First-principles data

[RPBE] intergranular diffusion of Ag along the Σ9 (221)[1-10] symmetric tilt boundary in fcc Cu (remark: the same calculation in r2SCAN missed its lab check; may depend on the cell's width): migration barrier of the pair of substitutional Ag and a vacancy on Cu sites (along [1-10]) = 0.62 eV